## PtSbTe (space group P213), (001) surface, 6.5 Å film
r2SCAN results
work function Φ: 4.7 eV

## RuCuAl4 (space group P4/mmm), (101) surface, 6.7 Å film
LDA results
work function Φ: 4.5 eV

## MoNi2 (space group I4/mmm), (001) surface, 21.5 Å film
PBEsol results
work function Φ: 4.3 eV

## Fe(10-10) (space group P6/mmm, no. 191), 7.8 Å thin film
SCAN+rVV10 results
remark: doubtful
work function Φ: 4.3 eV
measured: Fe (Im-3m): work function 4.7 eV (approximate value, photoelectric)

## Ti5In2Bi(100) (space group I4/mmm, no. 139), 10.4 Å thin film
LDA results
work function Φ: 4.2 eV

## K2PdNiH6(11-20) (space group P-3m1, no. 164), 8.4 Å thin film
r2SCAN results
work function Φ: 2.4 eV

## La3Ni7Cu2(100) (space group C2/m, no. 12), 12.3 Å thin film
HSE06 results
work function Φ: 3.3 eV

## Zr3Co2PtAl3(10-10) (space group P-62m, no. 189), 18.0 Å thin film
HSE06 results
work function Φ: 3.8 eV

## Cu3Nb2O8(001) (space group P-1, no. 2), 11.5 Å thin film
PBEsol results
remark: not the ground state
work function Φ: 7.0 eV

## Pd2Te(001) (space group I4/mmm, no. 139), 16.5 Å thin film
r2SCAN+rVV10 results
work function Φ: 4.2 eV

## Ca2Rh(111) (space group Fm-3m, no. 225), 7.9 Å thin film
HSE06 results
work function Φ: 2.6 eV

## Y3Ag2Si4(010) (space group C2/m, no. 12), 4.2 Å thin film
r2SCAN results
work function Φ: 4.0 eV

## ScInAl, thin (11-20)-oriented layer, thickness of about 14 Å, with substitution of the outermost Al by Cd
optB88-vdW results
work function Φ: 4.5 eV

## SrSc4Zn5(110) (space group P4/mmm, no. 123), 4.8 Å thin film
HSE06 results
work function Φ: 3.4 eV

## HfZr3Nb, thin (010)-oriented layer, slab thickness of about 14 Å, indexed in the ordered cell, Zr atoms nearest the surface replaced with Ta
PBEsol results
work function Φ: 4.1 eV

## MoAl, thin (100)-oriented layer, thickness of about 8 Å, with substitution of the outermost Al by Si
HSE06 results
work function Φ: 4.2 eV

## VSnSSe3 (space group Pm, no. 6), freestanding sheet, 2-layer
LDA results
remark: doubtful
work function Φ: 5.7 eV

## NbCo(010) (space group Pnma, no. 62), 5.9 Å thin film
PBEsol results
work function Φ: 4.6 eV

## eta-AuSn4(010) (space group Ccce, no. 68), 11.8 Å thin film
HSEsol results
work function Φ: 4.1 eV

## Bi3SbTe6(010) (space group P21/m, no. 11), 6.5 Å thin film
HISS results
remark: doubtful: the run may have ended in a false, metastable or unconverged electronic or spin state
work function Φ: 4.2 eV

## In3Se(11-20) (space group R-3m, no. 166), 5.9 Å thin film
vdW-DF3-opt1 results
work function Φ: 4.1 eV

## LaScNi2Ga2(11-20) (space group P-3m1, no. 164), 8.5 Å thin film
r2SCAN results
work function Φ: 3.7 eV

## HfCoNiGa(110) (space group F-43m, no. 216), 8.5 Å thin film
r2SCAN results
work function Φ: 4.2 eV

## MgGa2(0001) (space group P63/mmc, no. 194), 6.8 Å thin film
optB88-vdW results
remark: doubtful: the cells may differ in a second way, such as a distortion that only some of them made, so their differences needn't come from the stated change
work function Φ: 3.7 eV